At the HSE06 level, Mg on Hf's site next to Ta on Hf's site in HfO2 in Pca21 (charge 0, spin 1/2, about C1 symmetry, nucleus: Ta with 7 O at 1.86 to 2.22 Å, part of the defect, 3.49 Å from the atom with the most spin) (remark: this charge is never the stable one; the electron may be partly the host's own) shows a net spin on the atom (in its Voronoi cell) of -0.001 electrons and a net d spin on the atom (in its PAW sphere) of -0.001 electrons.